{"compound": "CdGaAsS", "space_group": "R3m", "method": "r²SCAN+rVV10", "density [g/cm³]": 5.08, "energy above competing phases [meV/atom]": 11, "cohesive energy [eV/atom]": 3.23}
{"compound": "AgIrS2", "space_group": "P21/m", "method": "r²SCAN+rVV10", "density [g/cm³]": 7.81, "energy above competing phases [meV/atom]": 29, "cohesive energy [eV/atom]": 4.60}
{"compound": "Pd5GaP", "space_group": "P4/mmm", "method": "r²SCAN", "density [g/cm³]": 10.17, "energy above competing phases [meV/atom]": -18, "cohesive energy [eV/atom]": 4.40, "states at Fermi level [per eV per atom]": 0.12}
{"compound": "YRu3Si2", "space_group": "P6/mmm", "method": "r²SCAN", "density [g/cm³]": 7.77, "energy above competing phases [meV/atom]": 113, "cohesive energy [eV/atom]": 6.09, "states at Fermi level [per eV per atom]": 0.59}
{"compound": "Ca3Cu4Ge4", "space_group": "Immm", "method": "r²SCAN+rVV10", "density [g/cm³]": 5.34, "energy above competing phases [meV/atom]": 11, "cohesive energy [eV/atom]": 4.05, "states at Fermi level [per eV per atom]": 0.37}
{"compound": "Nb2BeGe", "space_group": "P21/m", "method": "r²SCAN", "density [g/cm³]": 7.55, "energy above competing phases [meV/atom]": -42, "cohesive energy [eV/atom]": 5.64, "states at Fermi level [per eV per atom]": 0.22}
{"compound": "Ca3Ga2P4", "space_group": "C2/c", "method": "r²SCAN", "density [g/cm³]": 3.18, "energy above competing phases [meV/atom]": -3, "cohesive energy [eV/atom]": 3.88, "observed": "density = 3.174 g/cm³ (monoclinic, single crystal, 200 K, X-ray density)"}
{"compound": "Bi3InTe6", "space_group": "R3m", "method": "r²SCAN+rVV10", "density [g/cm³]": 7.35, "energy above competing phases [meV/atom]": 11, "cohesive energy [eV/atom]": 2.83}